Calculations on Sr2ReTcO6 in Fm-3m with r²SCAN yield a total magnetic moment per atom of 0.00 Bohr magnetons per atom.